compound & space group & functional & calculated E_gap [eV] \\
\hline
Ti₂Ag & Cmmm & PBEsol+DMFT & 0.0 \\